1. orthorhombic MgKRbH4 (Cmcm): DFT (r2SCAN) electron effective mass m* 0.49 m_0
2. Mo2Ni5Ir2 (P-1): DFT (r2SCAN) mean net atomic charge of Mo from Bader analysis 0.86 e, mean net atomic charge of Ni from Bader analysis -0.07 e, mean net atomic charge of Ir from Bader analysis -0.69 e